Formula  Symmetry  Case  Method  Remark  Result
Ni$_{8}$Cu  I4/mmm, No. 139  neutral Ni vacancy defect (VNi) (next to 1 Cu and 11 Ni), 27-atom cell  DFT (r2SCAN)  -  mean outward shift of the defect site's first shell of neighbours -0.025 Å; largest shift of a host atom 0.046 Å
SrLa$_{2}$Ag  P4mm, No. 99  neutral La-on-Sr antisite (LaSr), 32-atom cell  DFT (r2SCAN)  -  mean outward shift of the defect site's first shell of neighbours -0.064 Å; largest shift of a host atom 0.212 Å
Ti2Mn2Rh2GaAl  P-4m2  neutral Rh-on-Ti antisite (site 2 of 2), 32-atom cell  DFT (PBEsol)  -  mean outward shift of the defect site's first shell of neighbours 0.010 Å; largest shift of a host atom 0.084 Å
Sr$_{2}$InSn  Fm$\bar{3}$m, No. 225  neutral Sr vacancy defect (VSr), 32-atom cell  DFT (r2SCAN)  -  mean outward shift of the defect site's first shell of neighbours -0.841 Å; largest shift of a host atom 1.417 Å
La$_{2}$MnAu$_{3}$Ge$_{4}$  P$\bar{4}$m2, No. 115  neutral Ge-on-Au antisite (GeAu) (4-fold site), 30-atom cell  DFT (r2SCAN)  -  mean outward shift of the defect site's first shell of neighbours 0.003 Å; largest shift of a host atom 0.045 Å
MgScIr$_{4}$Ga$_{2}$  P4/mmm, No. 123  neutral Ir-on-Ga antisite (IrGa) (site 1 of 2), 32-atom cell  DFT (r2SCAN)  -  mean outward shift of the defect site's first shell of neighbours 0.014 Å; largest shift of a host atom 0.017 Å
BaLaPt8B2  P6/mmm  neutral B-on-Pt antisite (6-fold site), 36-atom cell  DFT (r2SCAN)  -  mean outward shift of the defect site's first shell of neighbours -0.051 Å; largest shift of a host atom 0.102 Å
PdAuSnBi  P3m1, No. 156  neutral Au-on-Pd antisite (AuPd), 36-atom cell  DFT (r2SCAN)  -  mean outward shift of the defect site's first shell of neighbours 0.064 Å; largest shift of a host atom 0.084 Å
Pb3Bi2S6  P-1  neutral S vacancy (site 7 of 7), 44-atom cell  DFT (r2SCAN)  -  mean outward shift of the defect site's first shell of neighbours -0.185 Å; largest shift of a host atom 0.404 Å
LaRhGa  P4/nmm, No. 129  neutral Rh-on-La antisite (RhLa), 24-atom cell  DFT (r2SCAN)  -  mean outward shift of the defect site's first shell of neighbours -0.069 Å; largest shift of a host atom 0.289 Å
HfZrCTe  P$\bar{3}$m1, No. 164  neutral Hf-on-Zr antisite (HfZr), 32-atom cell  DFT (r2SCAN)  -  mean outward shift of the defect site's first shell of neighbours -0.031 Å; largest shift of a host atom 0.032 Å
SnGe12Si3  P3m1  neutral Sn-on-Ge antisite (site 3 of 12), 64-atom cell  DFT (r2SCAN)  -  mean outward shift of the defect site's first shell of neighbours 0.119 Å; largest shift of a host atom 0.187 Å
IrPdCuGa  F$\bar{4}$3m, No. 216  neutral Cu-on-Ga antisite (CuGa), 32-atom cell  DFT (r2SCAN)  -  mean outward shift of the defect site's first shell of neighbours 0.014 Å; largest shift of a host atom 0.037 Å
Ca$_{6}$Au$_{5}$Cu  Cmmm, No. 65  neutral Ca-on-Au antisite (CaAu) (site 1 of 3), 36-atom cell  DFT (r2SCAN)  -  mean outward shift of the defect site's first shell of neighbours 0.229 Å; largest shift of a host atom 0.296 Å
Rb$_{4}$MoS$_{4}$  P$\bar{4}$3m, No. 215  neutral S vacancy defect (VS), 36-atom cell  DFT (r2SCAN)  -  mean outward shift of the defect site's first shell of neighbours 0.543 Å; largest shift of a host atom 0.543 Å
HfNi4Al3  R-3m  neutral Ni vacancy (next to 5 Al, 3 Hf and 6 Ni), 32-atom cell  DFT (r2SCAN)  -  mean outward shift of the defect site's first shell of neighbours -0.012 Å; largest shift of a host atom 0.189 Å
In$_{5}$Ga$_{3}$Te$_{2}$Se$_{6}$  P3m1, No. 156  neutral Ga-on-In antisite (GaIn) (site 5 of 5), 48-atom cell  r2SCAN+D3(BJ)  -  mean outward shift of the defect site's first shell of neighbours -0.155 Å; largest shift of a host atom 0.172 Å
Ta6NbVC4  P3m1  neutral C vacancy (site 2 of 4), 48-atom cell  DFT (r2SCAN)  -  mean outward shift of the defect site's first shell of neighbours 0.049 Å; largest shift of a host atom 0.100 Å
Zr$_{4}$PtCu  P4/mmm, No. 123  neutral Zr vacancy defect (VZr) (14-fold site), 24-atom cell  DFT (r2SCAN)  -  mean outward shift of the defect site's first shell of neighbours 0.013 Å; largest shift of a host atom 0.261 Å
Hf$_{5}$Sb$_{3}$  Fmmm, No. 69  neutral Hf vacancy defect (VHf) (11-fold site), 32-atom cell  DFT (r2SCAN)  -  mean outward shift of the defect site's first shell of neighbours -0.018 Å; largest shift of a host atom 0.204 Å
ordered Ta$_{0.5}$Nb$_{0.5}$P  Pc, No. 7  neutral P vacancy defect (VP) (next to 1 Nb and 5 Ta), 32-atom cell  DFT (r2SCAN)  -  mean outward shift of the defect site's first shell of neighbours 0.017 Å; largest shift of a host atom 0.065 Å
Al$_{3}$As$_{2}$Sb  P1, No. 1  neutral Al vacancy defect (VAl) (site 5 of 6), 24-atom cell  DFT (PBEsol)  -  mean outward shift of the defect site's first shell of neighbours -0.120 Å; largest shift of a host atom 0.241 Å
VPd$_{9}$Zn$_{2}$  P4/mmm, No. 123  neutral Pd vacancy defect ($\mathrm{Va_{Pd}}$) (site 3 of 4), 48-atom cell  DFT (r2SCAN)  -  mean outward shift of the defect site's first shell of neighbours -0.041 Å; largest shift of a host atom 0.066 Å
PtAu$_{5}$Cu$_{6}$  Immm, No. 71  neutral Cu vacancy defect (VCu) (next to 7 Au, 4 Cu and 1 Pt), 36-atom cell  DFT (r2SCAN)  -  mean outward shift of the defect site's first shell of neighbours -0.024 Å; largest shift of a host atom 0.066 Å
MgLa$_{2}$Sn$_{9}$  P4/mmm, No. 123  neutral Sn vacancy defect (VSn) (site 1 of 4), 24-atom cell  DFT (r2SCAN)  -  mean outward shift of the defect site's first shell of neighbours -0.102 Å; largest shift of a host atom 0.185 Å
ordered In$_{0.25}$Al$_{0.75}$As  P$\bar{4}$m2, No. 115  neutral Al vacancy defect (VAl) (site 1 of 3), 32-atom cell  DFT (r2SCAN)  -  mean outward shift of the defect site's first shell of neighbours -0.355 Å; largest shift of a host atom 1.182 Å
double perovskite CaHe$_{2}$ZrF$_{6}$  -  neutral Ca vacancy defect (VCa), 40-atom cell  DFT (r2SCAN)  doubtful: the cell's symmetry or starting geometry may have kept it from a lower structure  mean outward shift of the defect site's first shell of neighbours 0.025 Å; largest shift of a host atom 0.035 Å
K$_{2}$BaMnV$_{2}$O$_{8}$  P$\bar{3}$m1, No. 164  neutral O vacancy defect ($\mathrm{Va_{O}}$) (5-fold site), 28-atom cell  hybrid DFT (HSE06)  doubtful: the result may have an error that comes from the set-up or the analysis  mean outward shift of the defect site's first shell of neighbours 0.258 Å
TiNbAlN  P$\bar{6}$m2, No. 187  neutral Ti vacancy defect (VTi), 32-atom cell  DFT (r2SCAN)  -  mean outward shift of the defect site's first shell of neighbours 0.042 Å; largest shift of a host atom 0.068 Å
Ni$_{4}$AuZn$_{3}$  Pmma, No. 51  neutral Ni-on-Zn antisite (NiZn) (site 3 of 3), 32-atom cell  DFT (r2SCAN)  -  mean outward shift of the defect site's first shell of neighbours -0.024 Å; largest shift of a host atom 0.068 Å
ordered Ge$_{1.5}$Si$_{3.5}$C  P3m1, No. 156  neutral Ge-on-Si antisite (GeSi) (site 1 of 7), 36-atom cell  DFT (r2SCAN)  -  mean outward shift of the defect site's first shell of neighbours 0.037 Å; largest shift of a host atom 0.046 Å
TaFe$_{2}$Ni$_{9}$  P4/mmm, No. 123  neutral Ni vacancy defect (VNi) (site 3 of 4), 48-atom cell  DFT (PBEsol)  -  mean outward shift of the defect site's first shell of neighbours -0.024 Å; largest shift of a host atom 0.037 Å